Computed values

| formula | space group | case | theory | result |
|---|---|---|---|---|
| Cd$_{3}$PbSi$_{2}$O$_{9}$ | P2$_{1}$/c | sodium atom occupying a cadmium lattice site (Na$_\text{Cd}$) | the study of a defect (r2SCAN, against HSE06's band edges, with one trapped carrier's self-interaction removed) | dopant defect formation energy with E$_{F}$ at the centre of the gap 1.04 eV |
| FeNiBiSbS$_{2}$ | P2$_{1}$ | (100) facet | r2SCAN+rVV10 | surface formation energy 0.74 J/m^2 |
| CuKTe | P2$_{1}$3 | - | DFT-PBEsol | calculated density 4.47 g/cm^3; decomposition energy (negative if stable) 76 meV per atom |
| Zr$_{5}$Ge$_{4}$ | P6$_{3}$/mcm | - | DFT (r2SCAN) | E$_{f}$ -0.89 eV/atom |
| MgS$_{5}$Cl$_{4}$ | P1 | - | r2SCAN+rVV10 | calculated density 2.12 g/cm^3; decomposition energy (negative if stable) 80 meV per atom; atomisation energy per atom 2.92 eV/atom |
| CoBi$_{2}$O$_{4}$ | P$\bar{4}$2$_{1}$c | - | r2SCAN+U | calculated density 8.20 g/cm^3; decomposition energy (negative if stable) 29 meV per atom |
| Zn7Be24SiTe32 | P-43m | (110) surface | DFT (r2SCAN) | surface formation energy 0.31 J/m^2 |
| SrSiB$_{2}$O$_{6}$ | R$\bar{3}$ | - | r2SCAN+rVV10 | calculated density 3.84 g/cm^3; decomposition energy (negative if stable) 79 meV per atom; atomisation energy per atom 6.59 eV/atom |
| perovskite VYO$_{3}$ | Pnma | start: r²SCAN | spin-polarised G0W0 from r2SCAN | energy of the lowest unoccupied d state above the CBM (G0W0 from r2SCAN) 0.00 eV |
| H$_{4}$Si$_{2}$C$_{2}$OF$_{2}$ | Imm2 | - | r2SCAN+rVV10 | magnetic moment per atom 0.00 μB per atom |
| ZnCu$_{6}$Ni$_{8}$ | P$\bar{3}$m1 | - | DFT (r2SCAN) | calculated density 9.20 g/cm^3; decomposition energy (negative if stable) 34 meV per atom; atomisation energy per atom 4.14 eV/atom; density of states at the Fermi level 0.70 per eV per atom |
| Li3FeN2 | Ibam | - | DFT (r2SCAN) | bulk elastic modulus 94 GPa |
| AlLaN$_{2}$ | P2$_{1}$/c | - | DFT (r2SCAN) | atomic volume 14.7 A^3/atom |
| Sc8Co2Ru | C2/m | (51-1) surface, no spin | r2SCAN+rVV10 | WF 3.45 eV |
| InAc$_{3}$N | Pm$\bar{3}$m | (110) facet | DFT (r2SCAN) | surface formation energy 0.82 J/m^2 |
| Cd$_{2}$GeTe$_{4}$ | I$\bar{4}$ | (001) facet | DFT (r2SCAN) | surface formation energy 0.35 J/m^2 |